Simulation summary

Formula, Space group, Case, Method, Remark, Result
Mo4Cr4CN7, "P3m1, #156", +1% isotropic strain within the (0001) plane, PBE, doubtful, lattice parameter a 2.812 Å; unit cell dimension c 21.68 Å; mass density 7.851 g/cm^3; average distance from each atom to its closest neighbor 2.089 Å; shortest Cr–neighbor distance in the first coordination shell 2.045 Å; largest Cr–ligand distance in the first coordination shell 2.074 Å
HgVAl4Se8, "F-43m, #216", -, PET-OMat-S (machine-learned potential), -, minimum optical phonon frequency ω_min at the Γ point (imaginary modes negative) 53.98 1/cm